Computed values

## ordered Ta0.8Nb0.2C, (001)-cut slab, thickness ~9 Å, Ti replacing the outermost Ta atoms
hybrid DFT (HSE06) results
electron work function: 3.89 eV